Computed values

Q: What does r²SCAN+rVV10 give for BaCuSe2 in P4/nmm?
A: The interband ε2 (0.5 eV) is 9.5, the interband ε2 (0.75 eV) is 5.1, the interband ε2 (1 eV) is 3.0, the interband ε2 (1.25 eV) is 2.6, the interband ε2 (1.5 eV) is 2.3 and the interband ε2 (2 eV) is 1.7.

Task: estimate the r2SCAN result for LaNiPN in P4/nmm.
Answer: interband ε2 (3 eV) 9.2 and interband ε2 (5 eV) 6.6

Q: What does r²SCAN+U give for BiMnInO6 in P-31c?
A: The sizes of spin moments (with spin-orbit coupling, Mn) is 2.59 μB.

Task: estimate the HSE06 result for AgCrZrS4 in P2/m.
Answer: calculated band gap 1.4 eV